## GeHfO$_{3}$ in R3m, substitutional vanadium on the hafnium site, 1 in 9
GAM results
remark: doubtful: it includes the strain energy of another functional's geometry
substitution energy: 4.11 eV

## Mg$_{2}$In$_{9}$Bi in P4/mmm, Ca$_{Mg}$ defect, 1 in 4
MACE-MPA-0 (machine-learned potential) results
substitution energy: -1.06 eV

## rhombohedral MgLaAu4Zn2 in R-3m, Mn atom occupying a Mg lattice site (Mn(Mg)), site fraction 1/4
r2SCAN results
substitution energy: 0.60 eV

## MgHf$_{2}$C in R3m, Cl$_{C}$ defect, 1 in 7
PET-OMAD-S (machine-learned potential) results
substitution energy: 1.44 eV

## TiNb$_{3}$B$_{4}$ in Pmm2, S$_{B}$ defect (site 4 of 4), 1 in 16
PET-OMat-S (machine-learned potential) results
substitution energy: 0.99 eV

## CrPt$_{2}$Al$_{4}$ in C2/m, Ge$_{Al}$ defect (11-fold site), 1 in 24
rev-vdW-DF2 results
remark: doubtful: it includes the strain energy of another functional's geometry
substitution energy: 1.17 eV

## Pt$_{3}$Al in Pm$\bar{3}$m, Sn$_{Al}$ defect, 1 in 8
AM05 results
remark: doubtful: it includes the strain energy of another functional's geometry
substitution energy: 1.23 eV

## D022 vanadium trialuminide, Be$_{Al}$ defect (site 2 of 2), 1 in 27
SevenNet-0 (machine-learned potential) results
substitution energy: 0.61 eV

## Pd$_{3}$Te$_{4}$ in I4$_{1}$/amd, Pt$_{Pd}$ defect (4-fold site), 1 in 12
r²SCAN+rVV10 results
substitution energy: 0.14 eV

## CTAS (Ca$_{3}$Al$_{3}$Si$_{2}$TaO$_{14}$), Ge$_{Al}$ defect, 1 in 9
BEEF-vdW results
remark: doubtful: the cell isn't fully relaxed
substitution energy: 5.54 eV

## SrMgRh$_{2}$Ge$_{2}$ in P4mm, Sn$_{Ge}$ defect (site 1 of 2), 1 in 8
vdW-DF3-opt2 results
remark: doubtful: it includes the strain energy of another functional's geometry
substitution energy: 0.33 eV

## magnesium orthosilicate in Fd$\bar{3}$m, Ir$_{Mg}$ defect, 1 in 8
PET-OMat-S+D3(BJ) (machine-learned potential) results
substitution energy: 7.13 eV

## W$_{3}$Si$_{5}$C$_{8}$ in Pm, B$_{C}$ defect (site 7 of 8), 1 in 16
PBEsol results
substitution energy: 0.65 eV

## Co$_{2}$ZrSi$_{2}$ in I4/mmm, Bi$_{Zr}$ defect, 1 in 5
TM results
substitution energy: 4.50 eV

## InAl$_{5}$PAs$_{5}$ in P3m1, Sn$_{In}$ defect, 1 in 4
HSE06 results
remark: doubtful: it includes the strain energy of another functional's geometry
substitution energy: 1.46 eV

## ilmenite nickel titanate, P$_{O}$ defect, 1 in 24
HSE06 results
remark: not the ground state; doubtful: it includes the strain energy of another functional's geometry
substitution energy: 6.81 eV

## Mg$_{2}$Cd$_{4}$Se$_{5}$Te in P1, I$_{Se}$ defect (site 5 of 5), 1 in 20
SG4 results
remark: doubtful: it includes the strain energy of another functional's geometry
substitution energy: 0.91 eV

## Ca2RhPt3Si4 in C222, Sr substituting for Ca, 1 in 6
r2SCAN results
substitution energy: 0.34 eV

## famatinite (Cu$_{3}$SbS$_{4}$), Bi$_{Sb}$ defect, 1 in 4
BEEF-vdW results
substitution energy: 0.16 eV

## ordered In$_{0.5}$Ga$_{0.5}$S$_{0.75}$Te$_{0.25}$ in Pm, Hg$_{In}$ defect (6-fold site), 1 in 8
r2SCAN results
substitution energy: 0.99 eV

## TiNbCo$_{5}$Al in P4/mmm, Zr$_{Ti}$ defect, 1 in 4
r2SCAN results
substitution energy: 1.00 eV

## CaTiSb$_{2}$ in R$\bar{3}$m, Ga$_{Ti}$ defect, 1 in 7
PBEsol results
substitution energy: 1.65 eV

## MoRu3Si2 in P4/mmm, Pt substituting for Ru (13-fold site), 1 in 12
GAM results
remark: doubtful: it includes the strain energy of another functional's geometry
substitution energy: 0.20 eV

## inverse spinel iron(II,III) oxide, Cl$_{O}$ defect, 1 in 16
HSE06 results
remark: doubtful: it includes the strain energy of another functional's geometry
substitution energy: 1.80 eV